Simulation summary

## ordered AuGaSe1.5S0.5 (space group Cm, no. 8)
HSE06 results
remark: doubtful: it includes the strain energy of another functional's geometry
ΔE_mix vs. I-42m AuGaSe2 and I-42m AuGaS2: 1.963 meV per atom